Calculated properties

* wurtzite CdSe (P63mc): DFT-PBEsol lattice constant a 4.295 Å, lattice constant c 7.013 Å, density 5.672 g/cm³, mean distance to the nearest neighbour 2.629 Å, shortest distance between two atoms 2.629 Å; vs measured: a = 4.298, c = 7.002 Å (wurtzite, 298 K, X-ray diffraction), density 5.67 g/cm³ (hexagonal)
* Al3GaPAs2Sb (Cm): MACE-MPA-0 (machine-learned potential) bulk modulus 71 GPa
* AlIn3PAs2Sb (Amm2): DFT-r2SCAN formation energy -0.11 eV/atom
* SiGe3S8 (C2), neutral S vacancy (V_{S}) (site 1 of 4), 24-atom cell, from the pure elements: r2SCAN+rVV10 (remark: doubtful: it includes the strain energy of another functional's geometry) formation energy 1.89 eV
* ZrNbN2 (P-6m2): DFT-PBE formation energy -1.41 eV/atom
* Ta3NbGe2Se2 (C2): WC calculated band gap 0.00 eV
* NbP (I41md), (110) surface, 5.9 Å film: DFT-r2SCAN surface energy 2.25 J/m2
* cubic ScB12, (001) surface, 3.7 Å film: optB88-vdW work function 6.18 eV
* KCrS2 (R-3m), (11-20) surface, 3.6 Å film: DFT-r2SCAN mean distance to the nearest neighbour 2.516 Å, distance between the film's outermost nuclei 2.655 Å, shortest distance between two atoms 2.287 Å
* Li5Cl3Br2 (R-3m), substitutional S impurity at the Br site (S_{Br}), 1 in 8: DFT (LDA) lattice constant a 3.589 Å, lattice constant c 44.69 Å, mean distance from the doped site to its 6 nearest neighbours 2.540 Å, change in volume per atom -1.213 %
* In2PSb (R3m), (11-20) surface, 8.7 Å film: DFT-PBE electron affinity 3.89 eV
* In2Ga2AsSb3 (P1), neutral Ga vacancy (V_{Ga}) (next to 4 Sb), 32-atom cell: DFT-r2SCAN mean outward shift of the defect site's first shell of neighbours -0.295 Å, largest shift of a host atom 0.450 Å
* Y3TiCd5Si6 (P31m): DFT-PBEsol density 5.393 g/cm³, mean distance to the nearest neighbour 2.638 Å, lattice constant a 7.396 Å, lattice constant c 6.795 Å, mean distance from Ti to its 7 nearest neighbours 2.745 Å, mean distance from Cd to its 7 nearest neighbours 2.856 Å
* TaW6 (C2/m): PET-MAD-S 1.6 (machine-learned potential) volume 16.2 Å³/atom
* SiSn (Ama2), (100) surface, 4.2 Å film, hydrogen-capped: r2SCAN+rVV10 ionization energy 5.17 eV
* In3GaAl2N6 (Cm), neutral antisite Ga on the In sublattice (Ga_{In}) (site 1 of 3), 36-atom cell, from the pure elements: DFT-PBE formation energy -1.14 eV